## AgSnSb [#61]
r2SCAN results
remark: doubtful: the k-mesh, or the interpolation on it, may be too coarse
density of states within about 0.4 eV of the Fermi level: 0.379 states/eV per atom

## Ba2CuO3 [#71], P_Cu, 11.1% P substitution
PBEsol results
density of states within about 0.4 eV of the Fermi level: 0.166 states/eV per atom

## Ca2Rh4AlSi3 [P-4m2]
HSE06 results
density of states within about 0.4 eV of the Fermi level: 0.326 states/eV per atom

## Ba2Nb5O9 [#123], Pb_Nb (5-fold site), 1 out of 10
r2SCAN results
density of states within about 0.4 eV of the Fermi level: 0.200 states/eV per atom

## CoCu6Al3 [#156], Li_Cu (site 5 of 6), 16.7% Li substitution
r2SCAN results
density of states within about 0.4 eV of the Fermi level: 0.323 states/eV per atom
spin polarisation near the Fermi level: -16.99 %
net spin moment of the cell: 1.373 μB
largest spin moment on one atom: 1.478 μB

## Pt2CuGa [#139], V_Ga^{0}, cell size N_atoms = 32
PBEsol results
density of states within about 0.4 eV of the Fermi level: 0.321 states/eV per atom

## Mg2Cd2Hg4Te3Se5 [#107]
r2SCAN results
density of states within about 0.4 eV of the Fermi level: 0.372 states/eV per atom

## TaNbMoRh [#216], V_Rh^{0}, cell size N_atoms = 32
OFR2 results
density of states within about 0.4 eV of the Fermi level: 0.845 states/eV per atom

## YHfGe [#129], V_Hf^{0}, cell size N_atoms = 24
PBEsol results
density of states within about 0.4 eV of the Fermi level: 0.933 states/eV per atom

## Sc2Mn3Fe [P63/mmc], Mg substituting for Sc, 1 in 12
PBEsol results
density of states within about 0.4 eV of the Fermi level: 1.122 states/eV per atom
spin polarisation near the Fermi level: 3.29 %
net spin moment of the cell: 8.659 μB
largest spin moment on one atom: 1.033 μB

## Nb4VN5 [#187], C_N (site 2 of 3), 1 out of 20
r2SCAN-L results
density of states within about 0.4 eV of the Fermi level: 0.236 states/eV per atom

## Sc3Pd4Ag [#166]
HSE06 results
density of states within about 0.4 eV of the Fermi level: 0.468 states/eV per atom